First-principles data

[r2SCAN+rVV10] PtTeI2 in P2_1/m: atomic volume = 30.5 Å3/atom
[r2SCAN] Ti4V3Co5 in Amm2: atomic volume = 12.9 Å3/atom
[r2SCAN+rVV10] yttrium oxynitrate (YO(NO3)) in Pcca: atomic volume = 11.4 Å3/atom
[r2SCAN] Ir4Ge5 in P-4c2: atomic volume = 16.2 Å3/atom